First-principles data

Compound & Space group & Theory & Remark & Electron effective mass [m_e] \\
\hline
monoclinic SrCa$_5$Te$_6$ & C2/m & mBJ & doubtful & 0.42 \\